rhombohedral Ti2Ni9Si in R-3m, no. 166 | r2SCAN | E_f -0.41 eV per atom
CsTcCl3 in P63/mmc | r²SCAN+rVV10 | ρ 4.43 g/cm^3 | energy above the convex hull of competing phases 238 meV per atom | atomization energy per atom 3.65 eV per atom | density of states at the Fermi level 0.57 per eV per atom
tetragonal Mn4NCl5 in I-4, no. 82 | r²SCAN+U+rVV10 | ρ 2.84 g/cm^3 | energy above the convex hull of competing phases 151 meV per atom
orthorhombic Mg3SiSe4Br2 in Pnma, no. 62 | r2SCAN | E_f -1.27 eV per atom
monoclinic Li3Co5O10 in C2/c, no. 15 | r²SCAN+U | mean atomic volume 9.3 Å3/atom
rhombohedral KGdS2 in R-3m, no. 166 | r2SCAN | largest site-resolved magnetic moment 6.97 Bohr magnetons | μ_0M_s 0.00 T | magnetic energy difference ΔE = E_other − E_FM (lowest-energy other order) -2 meV per magnetic atom
NaLiTe in P63mc | HSE06 | theoretical minimum direct band gap 3.00 eV
monoclinic LaNi2SbO6 in C2/m, no. 12 | r²SCAN+rVV10 | E_f -2.00 eV per atom
tetragonal K3CuGe4 in P-4m2, no. 115 | PBE | E_f -0.16 eV per atom
tetragonal Ba2FeTcO6 in P4/mmm, no. 123 | r²SCAN+U | theoretical electronic band gap 0.00 eV
monoclinic LiFeBr4 in P2_1/c, no. 14 | r²SCAN+rVV10 | magnetic moment 0.00 μB/atom
KHg2InO4 in P2/m | r2SCAN | ρ 7.17 g/cm^3 | energy above the convex hull of competing phases 36 meV per atom | atomization energy per atom 3.02 eV per atom
Tl2O3 in Fdd2, no spin | r2SCAN | ρ 10.53 g/cm^3 | atomization energy per atom 3.23 eV per atom [observed: Tl2O3 (Ia-3): density 10.19 g/cm³, cohesive energy 3.12 eV per atom (heats of formation)]
orthorhombic Rb3CrMn2P3 in Cmme, no. 67 | r²SCAN+rVV10 | ρ 3.93 g/cm^3 | atomization energy per atom 3.21 eV per atom | density of states at the Fermi level 0.12 per eV per atom
Tl2AgCuTe2 in P4/nmm | HSE06 | theoretical minimum direct band gap 1.22 eV
monoclinic Cs6Pr4Te9 in P2/m, no. 10 | PBE | ρ 4.67 g/cm^3 | energy above the convex hull of competing phases 41 meV per atom
2H-WSeS | r2SCAN | E_f -0.75 eV per atom
tetragonal Li3TlSnSe4 in P-42m, no. 111 | r2SCAN | magnetic moment 0.00 μB/atom
Cs2CaBr4 in P4/mmm | r²SCAN+rVV10 | mean atomic volume 40.8 Å3/atom
cubic CoO2 in Pa-3, no. 205, double counting: following, kelvin: 600 | PBEsol+DMFT at 600 K, paramagnetic | paramagnetic bandgap E_g calculated with DMFT 4.1 eV | maximum single-axis long-lived local moment of the paramagnetic phase from DMFT 2.9 Bohr magnetons | largest single-axis instantaneous local moment from dynamical mean-field theory 2.90 Bohr magnetons
orthorhombic Ra7Sr3(O2)10 in Pmmm, no. 47 | HSE06 | mean atomic volume 16.8 Å3/atom
orthorhombic Cs2CoSiO5 in Aem2, no. 39 | r2SCAN | ρ 4.01 g/cm^3 | energy above the convex hull of competing phases 97 meV per atom | atomization energy per atom 4.76 eV per atom
triclinic AlMoO4 in P-1, no. 2 | r2SCAN | mean atomic volume 9.8 Å3/atom
2H-GdI2 | r²SCAN+rVV10 | mean atomic volume 36.5 Å3/atom
triclinic NiCo2FeSe8 in P-1, no. 2 | r²SCAN+rVV10 | ρ 7.10 g/cm^3 | energy above the convex hull of competing phases 16 meV per atom | atomization energy per atom 3.79 eV per atom | density of states at the Fermi level 0.25 per eV per atom
cubic AgTaO3 in F-43m, no. 216 | r2SCAN | ρ 7.92 g/cm^3 | energy above the convex hull of competing phases 50 meV per atom | atomization energy per atom 6.05 eV per atom [observed: AgTaO3 (perovskite type): density 9.244 g/cm³ (X-ray cell volume)]
orthorhombic CrF3 in Fddd, no. 70 | r²SCAN+U | largest site-resolved magnetic moment 2.40 Bohr magnetons | μ_0M_s 0.00 T | magnetic energy difference ΔE = E_other − E_FM (lowest-energy other order) -22 meV per magnetic atom [observed: CrF3 (rhombohedral VF3 type, R-3c): ordered moment 3 μB (for Cr, neutron diffraction)]
Ba3Rh5In in P-3m1 | r2SCAN | magnetic moment 0.00 μB/atom
hexagonal BaThCl6 in P-6, no. 174 | HSE06 | theoretical minimum direct band gap 5.42 eV
Cs3RbO2 in R3m | HSE06 | theoretical minimum direct band gap 1.99 eV | ρ 3.98 g/cm^3 | energy above the convex hull of competing phases 4 meV per atom
rhombohedral ordered Rb0.5Li0.5YS2 in R-3m, no. 166 | HSE06 | theoretical electronic band gap 3.15 eV
tetragonal BeV2N4 in I-42d, no. 122 | r2SCAN | ρ 3.82 g/cm^3 | energy above the convex hull of competing phases 237 meV per atom | atomization energy per atom 5.44 eV per atom